amorphous InGaZnO4, H atom (of a hydroxyl; nearest O at 0.973 and 2.25 Å; its O has Zn at 1.93 Å (which has 4 O), In at 2.25 Å (5 O), In at 2.33 Å (4 O)) at interstitial H (charge -1; as a hydroxyl; nearest metals Zn at 2.4 Å, Ga at 2.6 Å, In at 2.6 Å, In at 2.9 Å and Zn at 3.2 Å); r²SCAN (remark: such values missed their lab check, which had only other elements; a learned potential made the glass; it may ionize in a larger cell; metals trap two of the electrons, and in HSE06 such forms are almost never as stable as charge +1; includes a lasting rearrangement of the glass); nuclear quadrupole coupling constant C_Q of ²H: 0.276 MHz; electric-field-gradient (EFG) asymmetry η: 0.04